Calculated properties

r2SCAN+rVV10 predicts that Sc5PTe5 [C2/m, monoclinic] has a worst-axis resistivity scaling figure of merit ρ0 × λ of 34.5 ×10⁻¹⁶ Ω m². DFT (r2SCAN) gives RhMg8Ge2 [C2/m, monoclinic] a Rh 4d projected DOS at the Fermi level (states/eV per Rh atom) of 0.23, a Ge 4s projected DOS at the Fermi level (states/eV per Ge atom) of 0.018 and a Ge 4p projected DOS at the Fermi level (states/eV per Ge atom) of 0.35. r2SCAN+rVV10 predicts that MnCrS4 [C2/m] has a Mn 3d projected DOS at the Fermi level (states/eV per Mn atom) of 0.067, a Cr 3d projected DOS at the Fermi level (states/eV per Cr atom) of 0.55 and a S 3p projected DOS at the Fermi level (states/eV per S atom) of 0.37. DFT (r2SCAN) predicts that InTaFe2 [Fm-3m, cubic] has an interband part of Im ε(ω) at a photon energy of 3 eV of 23 and an interband part of Im ε(ω) at a photon energy of 5 eV of 8.8. DFT (r2SCAN) predicts that Au2Y7Te2 [Imm2, orthorhombic] has a worst-axis resistivity scaling figure of merit ρ0 × λ of 90.5 ×10⁻¹⁶ Ω m² and a charge-current spin polarization Pj of 12 %. DFT (r2SCAN) gives NdOs2B2 [Fddd] a plasma frequency ωp of 2.81 eV, a root-mean-square Fermi velocity of 3.64 ×10⁵ m/s, an interconnect figure of merit ρλ of 25.1 ×10⁻¹⁶ Ω m², a minimum plasma energy ħω_p of 1.96 eV, a plasma frequency along the direction where it is highest of 3.18 eV and a figure of merit ρλ along the optimal transport axis of 20.9 ×10⁻¹⁶ Ω m². hybrid DFT (HSE06) predicts that LaPuCd2As2O2 [P4mm] has a calculated band gap of 1.55 eV. DFT (r2SCAN) predicts that ordered CuTe0.25Se0.5S0.25 [I-4, tetragonal] has a wavelength of the dip in reflectivity of 480 nm and a reflectance at the dip of 9 %.